First-principles data

ordered Pd2Ge0.75Si0.25 (Pmm2) by GGA-PBEsol -> enthalpy of formation -0.47 eV/atom
L12 LaPb3, +2% biaxial strain in the (001) plane, other dimensions held by GGA-PBEsol (remark: doubtful) -> mean Fermi speed 5.078 10⁵ m/s
CsTlTiF6 (P3m1), -1% uniaxial strain along [11-20] by GGA-PBEsol -> ⟨ε_⊥⟩ 0.534 %
RbLiTa2O6 (Fm-3m), on the lattice of CsLiTa2O6 by DFT-LDA (remark: doubtful) -> hole conductivity effective mass (directional harmonic mean) 1.545 m₀
Ge5Si (P-3m1), -3% biaxial strain in the (0001) plane by GFN1-xTB (tight binding) -> theoretical E_gap 0.00 eV
Cs2SnGeI6 (P4/m) by GGA-PBEsol -> enthalpy of formation -1.07 eV/atom
Cu4SnBi10 (R3m), on the lattice of Cu4SnSb10 by rev-vdW-DF2 -> N(E) within ~0.4 eV of E_F 0.554 states/eV per atom
W3CP2 (R32), on the lattice of Ta3CP2 by GGA-PBEsol -> elastic stiffness coefficient c33 415.9 GPa, elastic stiffness coefficient c44 136.1 GPa